Computed values

formula & space group & case & functional & result \\
\hline
YZn2AuO4 & P-3m1 & - & r²SCAN & ΔEf -2.01 eV per atom \\
La2BiN & R-3m & - & r2SCAN+rVV10 & shear modulus 16 GPa; E 45 GPa \\
hexagonal LiNd3SiS7 & P63 & - & r²SCAN & ΔEf -1.94 eV per atom \\
monoclinic CaMg2Zn12GeF32 & C2 & - & HSE & calculated bandgap energy 4.66 eV \\
MgFeTa4O12 & Cmmm & - & r²SCAN & shear modulus 95 GPa; E 247 GPa \\
tetragonal CoPd (001) & P4/nmm & slab: large & r²SCAN & oxygen adsorption energy calculated with the r²SCAN functional 1.11 eV \\
Cs2Ca6Au2SnSb3 & P4mm & - & r2SCAN+rVV10 & ΔEf -0.93 eV per atom \\
monoclinic MoPt3 & C2/m & - & r²SCAN & shear modulus 127 GPa; E 332 GPa \\